1. Zr3Ag5(110) surface (P4/mmm), 4.7 Å film: PBEsol WF 4.15 eV
2. Sc4CN (C2/m), neutral Sc monovacancy (next to 2 C and 1 N), 36-atom cell: HSE06 mean density of states in a window of roughly ±0.4 eV centred on E_F 0.384 states/eV per atom
3. ordered Cd0.5Zn1.5SiO4 (Imm2), Ge-on-Si substitution, 1 in 4: HSE06 (remark: doubtful: it includes the strain energy of another functional's geometry) substitution energy E_sub 2.76 eV
4. Cd5ZnS2Te4 (P1), neutral S vacancy (next to 4 Cd), 24-atom cell, from the pure elements: PBEsol E_f 2.58 eV
5. Ga2AlAsSe3(010) surface (Cm), 7.7 Å film: HSE12 (remark: doubtful: the cells may differ in a second way, such as a distortion that only some of them made, so their differences needn't come from the stated change) calculated band gap 2.89 eV
6. SrCaSn(110) surface (F-43m), 13.6 Å film: r2SCAN specific surface energy 0.62 J m-2
7. GdCoSi3(100) surface (I4mm), 4.0 Å film: HSE06 WF 4.27 eV
8. Cu2CdGeS2Se2 (C2), Zn-on-Cu substitution, 1 in 8: r2SCAN calculated width of the largest electronic gap close to E_F 0.346 eV, calculated ε(lowest unoccupied) − ε(highest occupied) 0.000 eV
9. ordered In0.8Ga0.2P0.8As0.2 (I-4m2), neutral In monovacancy (next to 2 As and 2 P), 30-atom cell, from the pure elements: HSE06 (remark: doubtful: it includes the strain energy of another functional's geometry) E_f 3.49 eV
10. HfNb11 (C2/m), neutral Nb vacancy (site 3 of 5), 36-atom cell, Nb-rich: r²SCAN+SOC (remark: doubtful: it includes the strain energy of another functional's geometry) E_f 2.68 eV
11. HfPd2In (P4/mmm), Mg-on-In substitution, under +1.6% of biaxial strain in the (001) plane (on the ordered crystal's own axes), 1 in 8: r2SCAN substitution energy E_sub -0.19 eV
12. ordered Hf0.25Ti0.75O2 (Immm): WC calculated width of the largest electronic gap close to E_F 1.944 eV, calculated ε(lowest unoccupied) − ε(highest occupied) 1.944 eV
13. Sn2HgS3(100) surface (I4/mmm), 8.1 Å film: HSE06 ionization potential 5.25 eV
14. NbW2MoS8 (Imm2): r²SCAN+SOC mean density of states in a window of roughly ±0.4 eV centred on E_F 0.272 states/eV per atom
15. LaCuZnGa2 (I-4m2): HSEsol mean density of states in a window of roughly ±0.4 eV centred on E_F 0.332 states/eV per atom
16. Mn5Si3-type Y5Si3, Ti-on-Y substitution (15-fold site), 1 in 20: PBEsol substitution energy E_sub 1.16 eV